| crystal | symmetry | theory | computed energy band gap [eV] |
|---|---|---|---|
| NiSe$_2$O$_5$ (nickel diselenite) | C2/c, #15 | HSE06 | 4.50 |
| Rb$_3$Br$_2$Cl | P$\bar{3}$m1, #164 | HSE06 | 5.63 |
| SrAgAsO4 | Imma | r²SCAN | 2.04 |
| Ra$_2$InO$_3$Br | P4/nmm, #129 | HSE06 | 2.85 |
| CoNi4 | I4/m | r²SCAN | 0.00 |
| Mn$_2$Fe$_3$Zn | P4/mmm, #123 | r²SCAN | 0.00 |
| BaSF$_6$ | C2, #5 | HSE06 | 6.06 |
| Ba2Zr3O8 | C2/m | GW (G0W0 from r²SCAN) | 6.18 |